Calculated properties

1. oxygen on V(110), after 1000 L of O2 at 250 K: kinetic Monte Carlo on r2SCAN (VASP) oxygen coverage 1 ML
2. oxygen on a monolayer of Ru on Pt(111), after 300 L of O2 at 450 K: kinetic Monte Carlo on r2SCAN (VASP, hop ceiling: 10) oxygen coverage 0.81 ML
3. oxygen on Ag(111), after 1000 L of O2 at 250 K: kinetic Monte Carlo on the mean of r2SCAN and BEEF-vdW (remark: a saddle wasn't confirmed) oxygen coverage 0.00 ML
4. O/Ru(0001) at +2% strain after exposure to 10 L of O2 at 450 K: kinetic Monte Carlo on PET-MAD (a learned potential) oxygen coverage 0.72 ML
5. oxygen adlayer formed by exposing Rh(111) to 3 langmuirs of O2 at 300 K: kinetic Monte Carlo on PET-MAD (a learned potential) oxygen coverage 0.53 ML
6. oxygen adlayer formed by exposing Mo(110) to 3 langmuirs of O2 at 350 K: kinetic Monte Carlo on PET-MAD (a learned potential) oxygen coverage 0.54 ML
7. oxygen on Pd(111), after 30 L of O2 at 400 K: kinetic Monte Carlo on r2SCAN (our DFT code) oxygen coverage 0.16 ML
8. oxygen adlayer formed by exposing Al(111) to 10 langmuirs of O2 at 450 K: kinetic Monte Carlo on r2SCAN (our DFT code) oxygen coverage 0.28 ML
9. oxygen adlayer formed by exposing Pt(111) to 3 langmuirs of O2 at 350 K: kinetic Monte Carlo on r2SCAN (our DFT code) oxygen coverage 0.06 ML
10. oxygen adlayer formed by exposing Co(0001) to 10 langmuirs of O2 at 300 K: kinetic Monte Carlo on PET-MAD (a learned potential) oxygen coverage 0.67 ML
11. oxygen adlayer formed by exposing Zr(0001) to 100 langmuirs of O2 at 300 K: kinetic Monte Carlo on PET-MAD (a learned potential) oxygen coverage 0.91 ML
12. oxygen adlayer formed by exposing Os(0001) to 1000 langmuirs of O2 at 250 K: kinetic Monte Carlo on PET-MAD (a learned potential) oxygen coverage 0.91 ML